Calculated properties

DFT (PBEsol) run on lanthanum gold germanide LaAu2Ge2 (space group I4/mmm, #139), neutral vacancy on the Au sublattice, 25-atom supercell, referenced to the pure elements finished: formation energy = 0.6 eV
hybrid DFT (HSE06) run on intermetallic Ca2Zn2Bi3 (space group P-1, #2), neutral interstitial Bi, 28-atom supercell, referenced to the pure elements (remark: doubtful: it includes the strain energy of another functional's geometry) finished: formation energy = 2.0 eV
DFT (r2SCAN) run on barium scandium phosphide Ba2ScP2 (space group C2/c, #15), neutral N at an interstitial site, 30-atom supercell, referenced to the pure elements finished: formation energy = -1.1 eV
MS-PBEl run on palladium niobium sulfide PdNb2S6 (space group C2/m, #12), neutral vacancy on the Nb sublattice, 27-atom supercell, referenced to the pure elements (remark: doubtful: it includes the strain energy of another functional's geometry) finished: formation energy = 6.3 eV
PET-MAD-S 1.6 (machine-learned potential) run on Zn3Cd3SSe5 (space group P1, #1), neutral vacancy on the Se sublattice (site 2 of 5), 24-atom supercell, referenced to the pure elements finished: formation energy = 3.2 eV
optPBE-vdW run on intermetallic Ti3Mo3Al2 (space group R32, #155), neutral C at an interstitial site, 32-atom supercell, referenced to the pure elements (remark: doubtful: it includes the strain energy of another functional's geometry) finished: formation energy = 0.8 eV
r2SCAN+D3(BJ) run on Mo2S3Te (space group P2/m, #10), neutral interstitial Te, 24-atom supercell, referenced to the pure elements (remark: doubtful: the cell, or its vacuum, may be too small for this result) finished: formation energy = 2.4 eV
r2SCAN+rVV10 run on Fe3PtNi4 (space group I4/mmm), neutral Pt vacancy, 32-atom cell, from the pure elements (remark: doubtful: it includes the strain energy of another functional's geometry) finished: formation energy = 3.0 eV
r2SCAN+D3(BJ)-ATM run on intermetallic TiPd12Sn3 (space group P4/mmm, #123), neutral Pd antisite on the Sn site (site 2 of 2), 32-atom supercell, referenced to the pure elements (remark: doubtful: it includes the strain energy of another functional's geometry) finished: formation energy = 1.9 eV
PET-OMat-S (machine-learned potential) run on NbTaSi3C5 (space group P3m1, #156), neutral Li at an interstitial site, 40-atom supercell, referenced to the pure elements finished: formation energy = 0.5 eV
hybrid DFT (HSE06) run on PdGeTe (space group P2_13, #198), neutral Te antisite on the Ge site, 24-atom supercell, referenced to the pure elements (remark: doubtful: it includes the strain energy of another functional's geometry) finished: formation energy = 0.0 eV
DFT (PBEsol) run on cesium rubidium silver arsenide CsRb2Ag3As2 (space group R-3m, #166), neutral vacancy on the Rb sublattice, 32-atom supercell, referenced to the pure elements finished: formation energy = 1.9 eV
r2SCAN+rVV10 run on TiMnO4 (space group P21/c), neutral Ti-on-Mn antisite, 36-atom cell, from the pure elements (remark: doubtful: it includes the strain energy of another functional's geometry) finished: formation energy = -3.9 eV
hybrid DFT (HSE06) run on TiMo7 (space group P4/mmm), neutral Mo vacancy (site 4 of 4), 32-atom cell, Ti-rich (remark: doubtful: it includes the strain energy of another functional's geometry) finished: formation energy = 4.0 eV
PET-OMAD-S (machine-learned potential) run on Hg4MgSeTe4 (space group Imm2, #44), neutral Se antisite on the Hg site (site 1 of 4), 30-atom supercell, referenced to the pure elements finished: formation energy = 1.3 eV
DFT (r2SCAN) run on CaTiO3 (calcium titanium oxide) (space group R-3, #148), neutral interstitial O, 40-atom supercell, referenced to the pure elements finished: formation energy = 1.1 eV
DFT (r2SCAN) run on gold bismuth oxide AuBiO2 (space group C2/m, #12), neutral vacancy on the Au sublattice (site 2 of 2), 32-atom supercell, referenced to the pure elements finished: formation energy = 0.9 eV
hybrid DFT (HSE06) run on Sr5Pb3F (space group Fmmm), neutral Sr vacancy (4-fold site), 36-atom cell, from the pure elements (remark: doubtful: it includes the strain energy of another functional's geometry) finished: formation energy = 2.4 eV
r2SCAN+SOC run on ZnCd7S7Te (space group R3m, #160), neutral vacancy on the Cd sublattice (site 6 of 7), 48-atom supercell, referenced to the pure elements (remark: doubtful: it includes the strain energy of another functional's geometry) finished: formation energy = 4.1 eV
DFT (r2SCAN) run on intermetallic ScRhGaAl4 (space group P4/mmm, #123), neutral interstitial Ga, 28-atom supercell, referenced to the pure elements (remark: doubtful: a label or description may not fit the structure that was computed) finished: formation energy = 2.0 eV
hybrid DFT (HSE06) run on intermetallic SrPd4Al8 (space group C2/m, #12), neutral vacancy on the Al sublattice (10-fold site), 26-atom supercell, referenced to the pure elements (remark: doubtful: it includes the strain energy of another functional's geometry) finished: formation energy = 1.9 eV
optB88-vdW run on titanium platinum silicide Ti2PtSi2 (space group P4/mbm, #127), neutral B at an interstitial site, 30-atom supercell, referenced to the pure elements (remark: doubtful: it includes the strain energy of another functional's geometry) finished: formation energy = 1.0 eV
BLYP run on scandium silver silicide Sc2AgSi2 (space group P4/mbm, #127), neutral Xe at an interstitial site, 30-atom supercell, referenced to the pure elements (remark: doubtful: it includes the strain energy of another functional's geometry) finished: formation energy = 7.7 eV
DFT (r2SCAN) run on scandium aluminum nitride Sc5AlN6 (space group Pmmm, #47), neutral vacancy on the Sc sublattice (site 3 of 3), 48-atom supercell, referenced to the pure elements finished: formation energy = 10.1 eV